Simulation summary

* In₈NiLa₂ (space group P4/mmm): r2SCAN mean La Bader volume 23.2 Å^3, mean Ni Bader volume 16.8 Å^3, mean In Bader volume 26.3 Å^3
* YLa₄C₁₀ (space group Fmmm): r2SCAN mean La Bader volume 20.3 Å^3, mean Y Bader volume 15.1 Å^3, mean C Bader volume 15.2 Å^3